Task: estimate the r2SCAN meta-GGA result for La1 S6 Y3 in P2_1/m.
Answer: volume per atom 24.1 A^3/atom

Q: What does derived from a search for surface states (r²SCAN+rVV10) give for AlSb in F-43m?
A: The surface-to-bulk band gap ratio (semilocal DFT) is 62 %.

Q: What does HSE06 hybrid DFT give for O25 P6 Sr10 in P3?
A: The formation energy per atom is -3.00 eV/atom.

Task: estimate the r2SCAN meta-GGA result for a (001)-oriented In1 O4 Pr1 Sr1 surface in P2_12_12_1.
Answer: E_surf 0.99 J m-2

Task: estimate the HSE06 with spin-orbit coupling result for Cu2 Si1 Te3 in Cc.
Answer: theoretical VBM–CBM gap 0.67 eV

Task: estimate the r²SCAN+rVV10 result for a (112)-oriented Er1 Ge2 Mn2 surface in I4/mmm.
Answer: E_vac − EF 4.30 eV

Task: estimate the r2SCAN meta-GGA result for the neutral niobium vacancy in Nb1 Pt2 Zn1 in I4/mmm (Nb-rich).
Answer: formation enthalpy 0.77 eV

Task: estimate the r²SCAN+rVV10 result for a (111)-oriented Al1 K1 Te2 surface in C2/c.
Answer: E_surf 0.37 J m-2

Task: estimate the r²SCAN+rVV10 result for CuB2C8N8 in C2/m (remark: the magnetic order is undecided).
Answer: maximum local magnetic moment 0.75 μB, μ0M 0.04 T and energy of the lowest non-ferromagnetic order relative to the ferromagnetic state 0.0 meV per magnetic atom

Task: estimate the DD-r²SCANH result for Cu1 Pr1 S2 in P2_1/c (remark: 4f levels left out).
Answer: theoretical VBM–CBM gap 2.10 eV

Q: What does HSE06 hybrid DFT give for K2 Pb1 Te2 in P2_1/c?
A: The theoretical minimum direct energy gap is 1.76 eV.

Task: estimate the r2SCAN meta-GGA result for a (10-13)-oriented Hf1 N1 Ti2 surface in P6_3/mmc.
Answer: E_surf 2.02 J m-2